DFT results

Formula, Space group, Case, Functional, Remark, Work function Φ [eV]
ZrTiSn, No. 129, "(100) slab, slab thickness = 9.9 Å", v2-sregTM, -, 4.0
Sr2AuIn3, Cm, "(010) surface, 9.7 Å film", DFT (PBEsol), -, 3.7
IrRh2Zn, No. 139, "(100) slab, slab thickness = 3.8 Å", DFT-LDA, -, 5.3
Sr2IrO3, Immm, "(100) surface, 3.6 Å film", vdW-DF-cx, -, 0.6
Sc4IrCu2Zn, No. 166, "(10-10) slab, slab thickness = 4.0 Å", r2SCAN+D3(BJ)-ATM, -, 3.2
tantalum monoarsenide, No. 194, "(11-20) slab, slab thickness = 10.0 Å", SOGGA, -, 4.4
Ni6Ge2Si, No. 189, "(10-10) slab, slab thickness = 11.1 Å", optPBE-vdW, -, 5.0
WTi2O6, No. 162, "(10-10) slab, slab thickness = 12.9 Å", DFT (PBEsol), doubtful: the cell isn't fully relaxed, 3.3
Ta4GeSi, -, "(101) film, about 8 Å thick, with Pb for the outermost Ge", HSE06 hybrid DFT, -, 4.1
Ba3CaMg, No. 63, "(010) slab, slab thickness = 12.1 Å", HISS, -, 2.4
Ta2WC3, No. 139, "(001) slab, slab thickness = 19.8 Å", HSE03, doubtful, 3.9
Co2Al5, No. 166, "(11-20) slab, slab thickness = 4.1 Å", DFT (PBEsol), -, 4.1
Au4In2Sb, No. 166, "(11-20) slab, slab thickness = 7.2 Å", r2SCAN meta-GGA, -, 4.4
Ti2Pt, No. 139, "(100) slab, slab thickness = 11.0 Å", vdW-DF-cx, -, 3.9
Ti3Ir2Pt, P4/mmm, "(101) surface, 11.1 Å film", rev-vdW-DF2, -, 4.5
ZrTi3Te8, -, "substitutional bismuth impurity at the tellurium site (next to 3 Ti) in a sheet, site fraction 1/24", r2SCAN meta-GGA, doubtful, 5.2